DFT results

Formula  Space group  Case  Theory  Remark  Result  experiment
BaHI  P4/nmm, tetragonal  gap: HSE06, wavelength: 589, thickness: 500  r2SCAN with independent particles and HSE06's gap  -  polarization-dependent absorption edge shift 0.25 eV; α(589 nm) 0.00 per μm; maximum theoretical power conversion efficiency (PCE) of a solar absorber layer 500 nm thick 0.0 %; high-frequency dielectric constant ε_∞ in the independent-particle approximation 4.12; reciprocal dispersive power 21.4  -
MoYO3(100) surface  Pnma, orthorhombic  -  the study of adsorption in HSE06 (starting from r2SCAN's structures)  -  HSE06-calculated hydrogen adsorption energy ΔE_H -0.90 eV  -
ZrCu2Se3  C2/m, monoclinic  -  HSE06  -  calculated bandgap energy 1.06 eV  -
PbAg2O2  C2/c, monoclinic  neutral missing O atom (v_{O})  HSE06  -  change in net spin moment caused by a single vacancy 0.00 Bohr magnetons  -
SnTa2  I4/mmm, tetragonal  -  r2SCAN  -  E_form -0.03 eV atom⁻¹  -
NdTlSe2  R-3m, rhombohedral  -  HSE06  -  formation energy of the most stable exchange antisite pair 2.12 eV  -
Ag9Mg3La2  C222, orthorhombic  -  r2SCAN  -  D_calc 7.62 g/cm3; energy relative to competing phases -6 meV per atom; cohesion energy 3.03 eV atom⁻¹; D(E_F) 0.45 per eV per atom  -
Y2RaO2(105) surface  I4/mmm, tetragonal  -  r2SCAN+rVV10  perhaps lowered by a distortion  E_surf 0.65 J m⁻²  -
Sc2GeSe4  Fd-3m, cubic  substitutional vanadium impurity at the Sc site  r2SCAN+rVV10, against HSE06's band edges  -  acceptor level position above E_v 0.25 eV; deepest defect level measured from the nearest band edge 0.25 eV; defect PL peak position 0.90 eV; classical capture barrier 2.05 eV  -
Al3DyC3  P63/mmc, hexagonal  -  r2SCAN  -  volume per atom 12.5 A^3/atom  -
stishovite (SiO2)  P42/mnm, tetragonal  (310) slab  r2SCAN  -  E_surf 1.66 J m⁻²  SiO2 (amorphous): mean surface energy 0.259 J/m² (296 K, surface enthalpy, dried precipitated silica gel, heat of solution calorimetry)
AuAg3Te2(321) surface  I4132, cubic  -  r2SCAN+rVV10  -  E_surf 0.53 J m⁻²  -
SnPd5(001) surface  Cmme, orthorhombic  -  RPBE  -  E_surf 1.08 J m⁻²  -
PtGeSe  Pca21  neutral Se vacancy  r2SCAN  -  change in net spin moment caused by a single vacancy 0.00 Bohr magnetons  -
Tl2Te3O7  P-1, triclinic  -  r2SCAN  -  elastic shear modulus 15 GPa; tensile modulus 37 GPa  -
Al2Mg15Ba2(02-21) surface  R-3m, rhombohedral  -  r2SCAN+rVV10  -  E_surf 0.85 J m⁻²  -
TiRhGe  Pnma  -  r2SCAN  -  elastic shear modulus 77 GPa; tensile modulus 202 GPa  -
smithsonite (ZnCO3)  R-3c  -  mTASK  -  calculated mTASK lowest direct band gap minus fundamental band gap 0.92 eV  -
PtSbI  Pmmn  -  r2SCAN+rVV10  -  volume per atom 29.5 A^3/atom  -
Bi3AuSe2  Cmmm  -  r2SCAN+rVV10  -  energy per unit area required to peel a layer from the bulk 28.1 meV/Å²  -
ordered Mg0.5Cd0.5Se0.5S0.5  P3m1, trigonal  -  r2SCAN+rVV10  -  D_calc 4.05 g/cm3; energy relative to competing phases 64 meV per atom; cohesion energy 3.38 eV atom⁻¹  -
InBiO3  Pna21, orthorhombic  -  r2SCAN  -  E_form -1.54 eV atom⁻¹  -
Sc2Rh3Sn  P-3m1  -  r2SCAN+rVV10  -  D_calc 8.80 g/cm3; energy relative to competing phases 15 meV per atom; cohesion energy 5.87 eV atom⁻¹; D(E_F) 0.70 per eV per atom  -
CrBe16Sn7Ge8As32  P-4  -  r2SCAN  -  D_calc 4.99 g/cm3; energy relative to competing phases 30 meV per atom; cohesion energy 3.50 eV atom⁻¹; D(E_F) 0.00 per eV per atom  -
AgCu2La2(211) surface  P4/mbm, tetragonal  -  r2SCAN  -  E_surf 0.90 J m⁻²  -
HfGeO4  I41/a, tetragonal  -  r2SCAN, without spin-orbit coupling, averaged at 300 K, over all directions  -  ⟨m_h*⟩ 3.31 m0  -
YLa2Te4(112) surface  I-42d, tetragonal  -  the study of adsorption in HSE06+D4 (starting from r2SCAN+rVV10's structures)  -  energy change on hydrogen adsorption using the HSE06 hybrid functional with Grimme's D4 dispersion -0.88 eV  -
Al7Ti3  C2/m, monoclinic  -  r2SCAN  -  E_form -0.45 eV atom⁻¹  -
Ag2MgTe2  P-3m1  -  r2SCAN+rVV10  -  E_form -0.42 eV atom⁻¹  -
YPd5Sn  P4/mmm  -  r2SCAN  -  elastic shear modulus 47 GPa; tensile modulus 127 GPa  -
AgAsSe3F6  C2/m  (021) surface  r2SCAN+rVV10  -  E_surf 0.27 J m⁻²  -
BaGeSi3O9  Ama2, orthorhombic  -  r2SCAN  -  bulk modulus 140 GPa  -